| formula | symmetry | functional | result | experiment |
|---|---|---|---|---|
| CoGe (cobalt monogermanide) | P$\bar{6}$2m | DFT (PBE) | net magnetic moment 0.00 μB/atom | - |
| LaPtGe | P$\bar{6}$m2 | DFT (r2SCAN) | density 9.78 g/cm³; energy above competing phases 30 meV/atom; cohesive energy 5.67 eV/atom; states at Fermi level 0.74 per eV per atom | - |
| InAl2As3 | Imm2 | GW (G0W0@r²SCAN) | calculated band gap 2.14 eV | - |
| SnTaS$_2$ | P6$_3$/mmc | r²SCAN, from the optical spectrum | plasma energy of the free electrons 4.32 eV | - |
| ZrCl$_3$ (zirconium trichloride) | P$\bar{1}$ | r²SCAN+D4 | largest atomic moment 0.49 μB; magnetisation 0.00 T; lead of parallel spins over the best other order -6 meV per magnetic atom | - |
| Tl$_2$WO$_4$ (thallium tungstate) | P$\bar{3}$m1 | r²SCAN+rVV10 | formation energy -1.75 eV/atom | Tl2WO4 (phase not stated): formation enthalpy -1159 kJ/mol (298 K) |
| Mg2CoMo2O5 | C2/m | r²SCAN+U | density 6.20 g/cm³; energy above competing phases 428 meV/atom; states at Fermi level 0.08 per eV per atom | - |
| Y$_3$Tl$_4$Ge | I4/mcm | DFT (r2SCAN) | formation energy -0.49 eV/atom | - |
| NaSnBr3 | R3c | r²SCAN+rVV10 | largest coupling of a shear thickness vibration 48.2 % | - |
| KSr$_3$Cu$_4$ | P$\bar{6}$m2 | DFT (r2SCAN) | volume 32.2 Å³/atom | - |
| cubic PrCu2Ga | Fm-3m, #225 | DFT (r2SCAN) | formation energy -0.25 eV/atom | - |
| MgZnGeTe3 | R3m | r²SCAN+rVV10 | formation energy -0.48 eV/atom | - |